{"compound": "In-Ga-Sn compound In3Ga2Sn2", "space_group": "C2/m", "system": "(100) surface, 10.2 Å thick layer", "method": "r2SCAN+SOC", "specific surface energy [J/m^2]": 0.4}